Formula; Symmetry; Case; Theory; Remark; Result
amorphous phase of In-Ga-Zn-O with 4:2:3 cation stoichiometry; -; "metal with a share of the trapped electrons at an O vacancy holding one H (charge -1; with two electrons trapped on metals)"; LAK ΔSCF on r2SCAN geometries; "not checked against measurements; a learned potential made the glass; most sites may ionize in a larger cell; most sites are probably less stable than at charge +1"; scatter (1σ) of the core-level Zn 2p binding-energy shift (over 4 sites where that is Zn) 0.22 eV
ZnInGaO4; R3m, no. 160; Fe on the In site, modeled as ordered, 1 x 10^20 defects per cm^3 of charge +2 and 3 unpaired spins, ignoring phonon scattering by free carriers, within the RTA at 300 K; PBEsol (partly with r2SCAN force constants) + T-matrix and Boltzmann transport; "the same calculation in r2SCAN missed its lab check on dopants that give free carriers; the defect's scattering is probably a little low; leaves out scattering by the defect's spin or reorientation; the change in the bonds probably reaches beyond the atoms calculated; the real, disordered material conducts heat much less well"; "phonon frequency (below which 50% of the heat is carried) 1.3 THz; phonon mean free path (below which 50% of the heat is carried) 260 nm"
(Na, Y)-codoped w-ZnO with Na on 4.17% and Y on 4.17% of cation sites; -; fully relaxed, single Zn44Na2Y2O48 SQS, single domain; PBEsol; not checked against measurements; "elastic constant C11 188 GPa; elastic constant C12 117 GPa; elastic constant C13 105 GPa; elastic constant C33 181 GPa; elastic constant C44 34 GPa"
bare monoclinic HfO2(-111); -; "O atom (bonded to H and C, and to Hf of the surface; donating an H bond to O) of intact adsorbed EtOH, coverage 0.76 per nm²"; r2SCAN ΔSCF on r2SCAN+rVV10 geometries; its lab check passed, but had no case like this; "core-level O 1s binding energy (from the vacuum level of the adsorbate-free surface, calibrated to one measured line) 537.75 eV; core-level O 1s binding-energy shift (relative to the substrate's own line) 2.27 eV; initial-state part of the O 1s shift (relative to the substrate's own line) 1.09 eV; final-state (screening) part of the O 1s shift (relative to the substrate's own line) 1.18 eV"